According to r²SCAN+rVV10, Ba2TeBr2 (P-3m1, no. 164) has a formation energy of -2.3 eV atom⁻¹.
At the DFT (r2SCAN) level, FeRu6Al5 (Immm, no. 71) shows a formation energy of -0.6 eV atom⁻¹.
At the DFT (r2SCAN) level, BaLa2BeO5 (P21/c) shows a formation energy of -3.4 eV atom⁻¹.
At the r²SCAN+rVV10 level, P (Pmna) shows a formation energy of 0.0 eV atom⁻¹. When P (red) is measured, the formation enthalpy is -18.4 kJ/mol (298 K, relative to white P).
At the DFT (r2SCAN) level, Sm3Ir4Sn13 (Pm-3n, no. 223) shows a formation energy of -0.5 eV atom⁻¹.
According to DFT (r2SCAN), Ti2Ni2Sn (P4/mbm, no. 127) has a formation energy of -0.5 eV atom⁻¹.
At the DFT (r2SCAN) level, La5Al (C2/m, no. 12) shows a formation energy of -0.1 eV atom⁻¹.
According to DFT (r2SCAN), ZrCoNi4 (F-43m, no. 216) has a formation energy of -0.3 eV atom⁻¹.
At the DFT (r2SCAN) level, NaLi5Cl6 (C2/m, no. 12) shows a formation energy of -2.1 eV atom⁻¹.
According to DFT (r2SCAN), BaB2TeO6 (R-3) has a formation energy of -2.2 eV atom⁻¹.
At the DFT (r2SCAN) level, CoPtAl2 (Fm-3m) shows a formation energy of -0.8 eV atom⁻¹.
At the DFT (r2SCAN) level, La2RhAu3Al4 (P-4m2) shows a formation energy of -0.8 eV atom⁻¹.
According to DFT (r2SCAN), barium sulfate (Cmcm, no. 63) has a formation energy of -2.4 eV atom⁻¹. Experimentally, BaSO4 (barite, Pnma) has a formation enthalpy of -1473 kJ/mol (298 K).
At the r²SCAN+rVV10 level, C12H21NO (P-1, no. 2) shows a formation energy of -0.2 eV atom⁻¹.
According to DFT (r2SCAN), SrCo3P2 (C2/m, no. 12) has a formation energy of -0.6 eV atom⁻¹.
According to r²SCAN+rVV10, C20H12ClNO4S (P-1) has a formation energy of -0.2 eV atom⁻¹.